First-principles data

1. Si(100)-(2×1), with one Cl on each dimer atom, surface Si atom (bonded to Cl and 2 Si, and to C of the adsorbate; 1.8 Å below the adsorbate-free surface's top heavy atom) beside reacted CF3COOH (inserted into a surface Si-Si bond), coverage 0.85 per nm²: HSE06 ΔSCF on r²SCAN+rVV10 geometries (remark: other products may be lower) EB(Si 2p3/2) (adsorbate-free surface E_vac = 0, calibrated to one experimental line) 106.21 eV, Si 2p3/2 relative binding energy (substrate line set to zero) 1.14 eV
2. (101) surface of α-cristobalite SiO2 with a single-silanol density of 4.9 nm⁻², surface Si atom (bonded to 3 O, and to Ge of the adsorbate; 1.7 Å below the adsorbate-free surface's top heavy atom) beside reacted GeH2 (turned into GeH3O (with OH from the slab, on Si)), coverage 0.61 per nm²: PBEsol ΔSCF on r²SCAN+rVV10 geometries (remark: its lab check passed, but had no case like this; other products may be lower) EB(Si 2p3/2) (adsorbate-free surface E_vac = 0, calibrated to one experimental line) 107.83 eV, Si 2p3/2 relative binding energy (substrate line set to zero) -0.57 eV